Simulation summary

ZnCoFe4O8 [F-43m], at 600 K | r2SCAN+U | frequency below which phonons contribute 50% of κL: 60 cm^-1 | frequency below which phonons contribute 90% of κL: 155 cm^-1
SrTi(PO4)2 [C2/m] | r2SCAN | ion-clamped dielectric constant: 3.34 | refraction index: 1.83 | birefringence: 0.098 | sub-gap reflectivity R: 0.086 | electronic polarizability: 16.2 Å³ per formula unit | highest polar LO phonon frequency: 1199 cm^-1